Q: What does SG4 give for the (110) surface of MgRuIrSn [F-43m] (4.4 Å film)?
A: The density of states within about 0.2 eV of the Fermi level is 1.122 states/eV per atom.

Q: What does r2SCAN+D3(BJ) give for the Se_I defect (next to 1 Li and 2 Sc) in LiScI4 [C2/m] (site fraction 1/24)?
A: The lattice constant a is 15.38 Å, the lattice constant b is 4.103 Å, the lattice constant c is 7.240 Å, the mean distance from the doped site to its 3 nearest neighbours is 2.597 Å and the change in volume per atom is -1.476 %.